Simulation summary

DFT-r2SCAN predicts that LiTaO3 in Cmcm has an electron effective mass along the b axis of 0.36 m_0, an electron effective mass along [001] of 0.41 m_0 and an electron effective mass along the a axis of 8.6 m_0. DFT-HSE06 gives Rb2PmDySe4 in P2/m (remark: 4f levels left out) a calculated band-gap energy of 2.65 eV. DFT-r2SCAN predicts that Hf3Nb2Ge3 in P63/mcm (remark: metallic, and in good metals electrons carry most of the heat) has a ratio of bulk to shear moduli (K/G) of 2.19, a speed of longitudinal sound waves of 4.85 km/s, a transverse speed of sound of 2.58 km/s, an average speed of sound of 2.89 km/s, a Debye temperature of 327 K and a lower limit of lattice thermal conductivity of 0.81 W m-1 K-1. DFT-HSE06 gives W2AgCaO8 in P-1 a calculated band-gap energy of 1.64 eV. r²SCAN+rVV10 gives Rb2KSbS4 in I-42m a DOS effective mass m_d* of the conduction band of 0.65 m_0, an electron effective density of states (Nc) at 300 K of 1.3e+19 per cm³, an energy distance from the lowest conduction band to the next of 2.62 eV, an effective hole mass of 2.2 m_0, a hole DOS effective mass of 3.5 m_0 and a valence-band effective DOS at 300 K of 1.6e+20 per cm³. r²SCAN+rVV10 predicts that PuO2(SeO3) in P21/m has an effective hole mass along a direction 4° from the a axis of 3.8 m_0, a m_h* (∥ b) of 4.7 m_0 and an effective hole mass along a direction tilted 4° from the normal to the a–b plane of 14 m_0. DFT-r2SCAN gives cerium thioborate in Pna2_1 a spontaneous magnetization of 0.11 T. DFT-r2SCAN gives Al2Co5SiB2 in P4/mbm a net magnetization of 0.15 μB/atom. DFT-r2SCAN predicts that La5CoZn2 in Pbam has a nearest-neighbour La–Co distance of 2.44 Å and a nearest-neighbour La–Zn distance of 3.06 Å. r²SCAN+rVV10 shifted to the HSE06 gap predicts that CrLa6Ge2Se14 in P1 has a 589 nm refractive index for polarization 59° off the c-axis of 2.67, a 589 nm refractive index for polarization 40° off the c-axis of 2.79 and an index of refraction at 589 nm along a principal axis tilted 28° from a of 2.87. DFT-r2SCAN predicts that ZrFe4Si2 in Pnnm has a nearest-neighbour Fe–Si distance of 2.33 Å and a nearest-neighbour Zr–Si distance of 2.84 Å. r²SCAN+rVV10 predicts that InBa2O in Cmcm has a volume of 28.7 Å³/atom. DFT-r2SCAN predicts that ZnCa2AsP in P2_1/m has a m_h* (∥ b) of 0.19 m_0, an effective hole mass along a direction tilted 14° from the normal to the a–b plane of 0.70 m_0 and an effective hole mass along a direction 14° from the a axis of 1.2 m_0. DFT-r2SCAN gives Ni4TiZrHfAs4 in Pm a nearest-neighbour Ni–As distance of 2.33 Å, a nearest-neighbour Zr–As distance of 2.60 Å, a nearest-neighbour Ti–As distance of 2.66 Å and a nearest-neighbour Hf–As distance of 2.69 Å. DFT-r2SCAN predicts that Ag2Pt4Pd3 in P3m1 has a volume of 15.7 Å³/atom. r²SCAN+rVV10 predicts that C10H10O2S2 in P21 has a ΔE_hull of 179 meV per atom, an E_coh of 4.85 eV atom⁻¹ and a ρ of 1.58 g/cm^3. DFT-r2SCAN predicts that Al5MgSc2 in Amm2 has a density of states at the Fermi level of 0.32 per eV per atom. DFT-r2SCAN predicts that Sn2RhMg2 in C2/m has a ρλ product along the least favorable axis of 28.5 ×10⁻¹⁶ Ω m². DFT-r2SCAN predicts that SnMnLiS4 in Imma has a Mn-projected spin moment magnitude from a calculation with spin-orbit coupling of 3.68 μB. r²SCAN+rVV10 gives AlCuSrBa in R3m a calculated band-gap energy of 0.00 eV. DFT-r2SCAN predicts that Al3PtMg2CaGe2 in Amm2 has a real relative permittivity (n² − k²) at 633 nm of 13 and an ε″(633 nm) of 26. DFT-r2SCAN predicts that Ga3AuCa2 in Pmm2 (remark: metallic, and in good metals electrons carry most of the heat) has a ratio of bulk to shear moduli (K/G) of 1.52, a speed of longitudinal sound waves of 4.08 km/s, a transverse speed of sound of 2.42 km/s, an average speed of sound of 2.68 km/s, a Debye temperature of 285 K and a lower limit of lattice thermal conductivity of 0.63 W m-1 K-1. r²SCAN+rVV10 gives Cd2HgTe2Se in Cmc2_1 a C44 of 11.0 GPa, a C55 of 11.0 GPa and a C66 of 11.8 GPa. DFT-r2SCAN gives filled skutterudite Ru4NdSb12 a n(Sb 5p) per atom summed over filled states of 3.2 and a centre of gravity of the occupied Sb 5p states with respect to the Fermi energy of -2.81 eV.